Calculated properties

monoclinic Ba4Ca3MgGe4 (#6); DFT (LDA) (remark: doubtful: it includes the strain energy of another functional's geometry); alloy formation enthalpy from the Pnma parent compounds BaCaGe and BaMgGe: 2.850 meV atom⁻¹